Simulation summary

| crystal | space group | case | theory | remark | result |
|---|---|---|---|---|---|
| orthorhombic Ti3Sn | - | (110) face, 15.0 Å film | vdW-DF3-opt2 | - | density of states within about 0.2 eV of the Fermi energy 1.305 states/eV per atom |
| ZrAu3 | Pmmn | (100) face, 9.6 Å film | r2SCAN+SOC | - | density of states within about 0.2 eV of the Fermi energy 0.619 states/eV per atom |
| Mg3Zn2Sn | P4/mmm | - | r2SCAN meta-GGA | - | density of states within about 0.2 eV of the Fermi energy 0.351 states/eV per atom |
| TaNb2Si6 | C222 | (001) face, 6.6 Å film | DFT (PBEsol) | - | density of states within about 0.2 eV of the Fermi energy 0.854 states/eV per atom |
| Pt2SnBi | P-6m2 | (11-20) face, 6.4 Å film | r2SCAN meta-GGA | - | density of states within about 0.2 eV of the Fermi energy 0.574 states/eV per atom |
| TaNbCrRu | - | (110) thin film, about 11 Å thick, with Mn for the outermost Cr | r2SCAN meta-GGA | doubtful | density of states within about 0.2 eV of the Fermi energy 0.706 states/eV per atom |
| YRh2Ga2 | P4/nmm | (100) face, 6.3 Å film | HSE06 hybrid DFT | - | density of states within about 0.2 eV of the Fermi energy 0.330 states/eV per atom |
| Mn3N | - | (11-20) thin film, about 8 Å thick, with Ni for the outermost Mn | DFT (PBEsol) | doubtful | density of states within about 0.2 eV of the Fermi energy 0.942 states/eV per atom; spin polarization near EF -2.52 %; maximum local spin moment 1.222 μB |
| ScOsGe | P-62m | (10-10) face, 18.0 Å film | r2SCAN meta-GGA | - | density of states within about 0.2 eV of the Fermi energy 0.345 states/eV per atom |
| Sr3Bi2O | Cmcm | (110) face, 7.5 Å film | r2SCAN+D3(BJ) | doubtful | density of states within about 0.2 eV of the Fermi energy 0.262 states/eV per atom |
| Fe5CoPt4 | Pmmm | (110) face, 4.3 Å film | r2SCAN meta-GGA | - | density of states within about 0.2 eV of the Fermi energy 0.787 states/eV per atom; spin polarization near EF -54.44 %; maximum local spin moment 3.483 μB |
| MgPtIn | - | (110) thin film, about 11 Å thick, with Cd for the outermost In | HISS+SOC | - | density of states within about 0.2 eV of the Fermi energy 0.357 states/eV per atom |
| Ca2Mg3La | P4/mmm | - | MS-PBEl | - | density of states within about 0.2 eV of the Fermi energy 0.951 states/eV per atom |
| PdZn3 | I4/mmm | - | DFT (PBEsol) | - | density of states within about 0.2 eV of the Fermi energy 0.310 states/eV per atom |
| Y8Ti | I4/mmm | (100) surface, 10.4 Å film | DFT (PBEsol) | - | density of states within about 0.2 eV of the Fermi energy 1.749 states/eV per atom |
| RhPt2Al3 | P4/mmm | - | DFT (PBEsol) | - | density of states within about 0.2 eV of the Fermi energy 0.384 states/eV per atom; GH 45.37 GPa; Young's modulus (Voigt–Reuss–Hill average) 126.8 GPa; elastic stiffness constant C11 238.3 GPa; elastic stiffness constant C12 178.4 GPa; elastic stiffness constant C13 198.6 GPa |